First-principles data

Pd$_{2}$Se$_{3}$ (space group Pmmn, No. 59)
functional: r2SCAN+rVV10
exfoliation energy: 19.38 meV/Å²

Cd2Sn2Sb3P (space group C2)
functional: hybrid DFT (HSE06)
calculated least direct gap: 0.35 eV
calculated band gap with spin-orbit coupling: 0.21 eV

petříčekite (copper diselenide), (0 1 0)-oriented surface
functional: RPBE
remark: on (010), nearest to Se
barrier to splitting gaseous O2 in RPBE: 0.92 eV
transition-state energy for splitting O2 in RPBE: 0.919 eV

La$_{5}$Ge$_{3}$ (space group P6$_{3}$/mcm, No. 193)
functional: DFT (r2SCAN)
density: 6.18 g/cm³
energy above competing phases: 36 meV/atom
cohesive energy: 4.73 eV/atom
states at Fermi level: 0.67 per eV per atom